Simulation summary

With r2SCAN+rVV10, we obtain for Vac$_{\mathrm{Al}}$[0] in CuAu-ordered InAlAs$_2$ (in the aluminum-rich limit) (remark: ends as As on Al's site beside a vacancy of As) a change in total magnetic moment of 1 μB.